1. Mo [Im-3m, cubic], solute element Sb at the (110)-oriented free surface, unreconstructed vicinal (5 4 -1) surface, steps along [1-11], terrace width 11.5 Å, one Sb per 8.1 Å of step length, Sb substituting for a surface-layer Mo atom at the foot of the step: DFT-PBEsol (remark: the guest largely left this site as it relaxed; converged only to about 0.04 eV) change in the work function from the clean surface's 0.05 eV
2. W [Im-3m, cubic], atomic F_ads on the (110) face, unreconstructed vicinal (5 4 -1) surface, steps along [1-11], terrace width 11.6 Å, one F per 8.2 Å of step length, F at a mid-terrace site coordinated to 3 terrace W: DFT-PBEsol (remark: converged only to about 0.04 eV) change in the work function from the clean surface's -0.02 eV
3. Cu [Fm-3m], adsorbed atomic B on the (111) surface, unreconstructed, with the A step (close-packed, with a square microfacet), on the vicinal (557) surface with terraces 12.4 Å wide, one B per 7.6 Å of step, with B in the terrace's middle, in an hcp hollow, bonded to 3 Cu of the terrace: DFT-PBEsol (remark: converged only to about 0.04 eV) change in the work function from the clean surface's 0.09 eV
4. Rh [Fm-3m], solute Co on the (111) surface, unreconstructed, with the B step (close-packed, with a triangular microfacet), on the vicinal (332) surface with terraces 12.3 Å wide, one Co per 8.0 Å of step, with Co attached to the step as an adatom: DFT-PBEsol (remark: converged only to about 0.04 eV) change in the work function from the clean surface's 0.02 eV